Calculated properties

compound, system, theory, remark, quadrupole coupling C_Q of ¹⁷O [MHz]
amorphous InGaZnO4 of low density (5.24 g/cm³), "O atom (bonded to 2 In and 1 Ga; 2.81 Å from the defect) at interstitial H (charge -1; as H on metal; nearest metals In at 1.8 Å, Zn at 2.7 Å, Zn at 2.7 Å, Ga at 2.9 Å and Ga at 3.3 Å)", LAK on r²SCAN geometries, such values missed their lab check; a learned potential made the glass; usually not the lowest form at this charge, 5.22